crystal  space group  system  functional  result
Hg₃SSe₂  P3m1  -1% [0001] uniaxial strain  DFT-r2SCAN  cell volume per atom 28.4 A^3/atom
C₁₀H₇Cl₂NO₃S  P1̄  -  HSE06+D3  density ρ 1.627 g cm⁻³; average nearest-neighbor distance 1.254 Å; unit cell dimension a 4.735 Å; unit-cell edge length b 7.181 Å; lattice constant c 18.32 Å; average distance from the Cl site to its first coordination shell 1.679 Å